{"formula": "nitrogen vacancy (V_N) in the vicinity of the SiO2/GaN(1-100) interface", "case": "3.3-Å depth into GaN relative to interface 1, bonded to 4 Ga atoms", "xc": "hybrid DFT (HSE06)", "remark": "one site in one model; a metastable level; this method missed its lab check", "vertical charge transition level above the GaN VBM (charge +3 → +2) [eV]": 1.65, "structural relaxation energy after vertical charging, q = +3 to q = +2 [eV]": 1.04, "vertical charge transition level above the GaN VBM (charge +2 → +3) [eV]": -0.27, "structural relaxation energy after vertical charging, q = +2 to q = +3 [eV]": 0.89, "mass-weighted distortion ΔQ (+3/+2) [amu^½ Å]": 4.1}